TASK run on near-interface Ge_In in an a-HfO2/a-In3GaZn2O8 stack, 0.7 Å into the amorphous In3GaZn2O8 from interface 2, at a site bonded to 6 O (remark: one site in one model; one charge is only metastable; the same calculation in HSE06 missed its lab check) finished: thermodynamic transition level ε(+1/0) relative to the valence band maximum of amorphous In3GaZn2O8 = 3.26 eV